Calculated properties

hydroxylated m-ZrO2(-111) slab with 4.5 bridge-bonded OH per nm² of surface, Zr atom (in C6H18N3O3Zr; bonded to 3 N, and to 2 O of the surface) of the adsorbed product of the step O-Zr(NMe2)3* + O3 → O-Zr(NMe2)2(NMeCH2-OOOH)* (earlier: Zr(NMe2)4 binds at O-H and loses NMe2 as HNMe2), coverage = 0.75/nm2 / r2SCAN ΔSCF on r2SCAN+rVV10 geometries (remark: not checked against measurements; the product may have lower forms; less sure for a transition metal in a compound) / core-level Zr 3d5/2 binding-energy shift (relative to Zr bonded to 4 N in gaseous Zr(NMe2)4) 0.19 eV / initial-state part of the Zr 3d5/2 shift (relative to Zr bonded to 4 N in gaseous Zr(NMe2)4) 1.07 eV / final-state (screening) part of the Zr 3d5/2 shift (relative to Zr bonded to 4 N in gaseous Zr(NMe2)4) -0.88 eV